compound & case & method & remark & ¹⁷O quadrupole coupling constant (C_Q) [MHz] \\
\hline
non-crystalline InGaZnO4 & O atom (bonded to 2 In and 1 Ga; 3.40 Å from the defect) at interstitial H (charge +1; as a hydroxyl; nearest metals Ga at 2.4 Å, Zn at 2.5 Å, In at 2.7 Å, Ga at 2.8 Å and In at 3.1 Å) & HSE06 on r2SCAN geometries & such values missed their lab check; a learned potential made the glass & 5.49 \\